At the PBEsol on HSE06 geometries level, Ba on Hf's site next to W on Hf's site in monoclinic HfO2 (space group P21/c) (charge -1, spin 1/2, about C1 symmetry, nucleus: O with 1 W at 2.11 Å and 3 Hf at 2.17 to 2.36 Å, 2.11 Å from the atom with the most spin) shows an isotropic hyperfine parameter a for ¹⁷O of 0.82 MHz, a uniaxial hyperfine constant b of the oxygen-17 nucleus (A∥ = a + 2b) of -6.94 MHz, a ¹⁷O NQCC of -1.51 MHz and a Voronoi atomic spin population ρ of 0.062 electrons.